DFT results

Crystal & Symmetry & Case & Method & Conduction band minimum below the vacuum level [eV] \\
\hline
CdInPS & R3m, no. 160 & (01-18) slab, terminated by CdInPS over CdInPS, from the bulk band edges & HSE & 4.25 \\
rubidium tetraperoxotantalate (Rb$_{3}$Ta(O$_{2}$)$_{4}$) & I-42m, no. 121 & (110) slab, terminated by half a plane of Rb over O, from the bulk band edges & r²SCAN & 0.12 \\
CuCoF$_{4}$ & Cmmm, no. 65 & (111) slab, terminated by 2 F over CuCo, from the bulk band edges & HSE & 4.84 \\
Ca$_{6}$ZrSe$_{8}$ & Fm-3m, no. 225 & (210) slab, terminated by Se over 2 Ca (out of Ca$_{2}$ZrSe$_{2}$), Se, Ca$_{2}$Se$_{2}$ (out of Ca$_{4}$Se$_{2}$) and Se, from the bulk band edges & r²SCAN+rVV10 & 3.12 \\
perovskite TlCrO$_{3}$ & - & (010) slab, terminated by O over Cr, from the bulk band edges & HSE & 5.26 \\
Rb$_{4}$CdBr$_{6}$ & R-3c, no. 167 & (01-12) slab, terminated by half a plane of Rb over Br, from the bulk band edges & HSE & 0.96 \\
CaLa$_{2}$Se$_{4}$ & I-42d, no. 122 & (100) slab, terminated by half a plane of Se over La, 2 Se and 2 La, from the bulk band edges & r²SCAN+rVV10 & 2.87 \\
Sr$_{8}$Bi$_{4}$OF$_{2}$ & I4/mmm, no. 139 & (001) slab, terminated by Sr over Bi, from the bulk band edges & r²SCAN+rVV10 & 1.88 \\
In$_{6}$TeO$_{12}$ & R-3, no. 148 & (21-34) slab, terminated by O over In$_{6}$TeO$_{10}$, from the bulk band edges & r²SCAN & 5.01 \\
bismuth tetratitanate (Bi$_{2}$Ti$_{4}$O$_{11}$) & C2/m, no. 12 & (110) slab, terminated by Bi over O, from the bulk band edges & HSE & 3.32 \\
Ag$_{2}$ZrF$_{6}$ & P4$_{2}$/mnm, no. 136 & (110) slab, terminated by F over 2 F, from the bulk band edges & r²SCAN & 4.31 \\
cesium hexachlorogermanate (Cs$_{2}$GeCl$_{6}$) & Fm-3m, no. 225 & (111) slab, terminated by Cs over 3 Cl, from the bulk band edges & r²SCAN+rVV10 & 4.28 \\
LuYO$_{2}$(O$_{2}$) & Cm, no. 8 & (100) slab, terminated by O over O and Lu, from the bulk band edges & HSE & 1.44 \\
Bi2O2S & I4/mmm & (103) surface, ending in O over Bi, from the bulk band edges & HSE & 4.03 \\
Y211 (BaY$_{2}$CuO$_{5}$) & Pnma, no. 62 & (100) slab, terminated by YO$_{2}$ over BaO, from the bulk band edges & HSE & 1.29 \\
V$_{4}$Co$_{5}$Sb$_{5}$ & I-4, no. 82 & (312) slab, terminated by Co over V$_{4}$Co$_{3}$Sb$_{4}$, from the bulk band edges & r²SCAN & 3.91 \\
sodium triniobate (NaNb$_{3}$O$_{8}$) & Ibam, no. 72 & (011) slab, terminated by O over O, from the bulk band edges & HSE & 5.30 \\
magnesium manganite (MgMn$_{2}$O$_{4}$) & Cm, no. 8 & (11-1) slab, terminated by half a plane of Mg over 2 O, from the bulk band edges & r²SCAN+U & 3.83 \\
Zn2MoO4(SeO3) & P21 & (001) surface, ending in ZnO over O, from the bulk band edges & HSE & 3.40 \\
meyerhofferite (CaB$_{3}$O$_{3}$(OH)$_{5}$·H$_{2}$O) & - & (212) slab, terminated by H over OH (out of BO$_{3}$H$_{3}$), CaOH$_{2}$ (out of CaBO$_{3}$H$_{2}$), half a plane of O, H, half a plane of O, BO$_{2}$ (out of CaBO$_{3}$H$_{2}$), BO, BO$_{3}$H$_{3}$, 2 H, BO$_{2}$H$_{2}$ (out of BO$_{3}$H$_{3}$), BO, CaBO$_{3}$H$_{2}$, 2 O and H, from the bulk band edges & HSE & -0.52 \\
SrMn$_{2}$(PO$_{4}$)$_{2}$ & P-1, no. 2 & (100) slab, terminated by SrMn over O, O, O, O and MnPO$_{3}$, from the bulk band edges & r²SCAN+U & 2.02 \\
MgCd$_{2}$Se$_{3}$ & Imm2, no. 44 & (132) slab, terminated by MgCd$_{2}$Se$_{3}$ over MgCd$_{2}$Se$_{3}$, from the bulk band edges & r²SCAN+rVV10 & 4.51 \\
FeHfSbO6 & P42nm & (110) surface, ending in 3 O over Fe2Hf2Sb2O6, from the bulk band edges & r²SCAN+U & 5.59 \\
MgZn3S4 & P-43m & (100) surface, ending in half a plane of Zn over 2 S, from the bulk band edges & r²SCAN & 3.17 \\
Hg$_{2}$(H$_{4}$TeO$_{6}$)(H$_{6}$TeO$_{6}$)·2H$_{2}$O & P-1, no. 2 & (010) slab, terminated by O over H (out of HO), H, O (out of HO), O, H (out of HO), H$_{2}$Te, O (out of HO) and O, from the bulk band edges & r²SCAN+rVV10 & 3.08 \\
Bi$_{3}$ScSe$_{6}$ & P2$_{1}$/m, no. 11 & (100) slab, terminated by Bi over Se, from the bulk band edges & HSE & 3.88 \\
cubic scandium oxide & Ia-3, no. 206 & (110) slab, terminated by ScO$_{2}$ over Sc$_{2}$O$_{2}$, from the bulk band edges & r²SCAN & 1.48 \\
SrCaMo2O8 & I-4m2 & (110) surface, ending in 2 O over CaMo, from the bulk band edges & r²SCAN & 4.15 \\
Ba$_{3}$SrIrO$_{6}$ & R-3c, no. 167 & (10-11) slab, terminated by Ba over O, from the bulk band edges & HSE & 2.27 \\
BaAl2Si2O8 & P-3 & (10-10) surface, ending in half a plane of BaO2 over AlSiO, from the bulk band edges & r²SCAN & 2.42 \\
MgCdO2 & R-3m & (10-14) surface, ending in O over MgCd, from the bulk band edges & HSE & 2.80 \\
SrMgGe & Pnma, no. 62 & (001) slab, terminated by Sr over Ge, from the bulk band edges & r²SCAN & 1.80 \\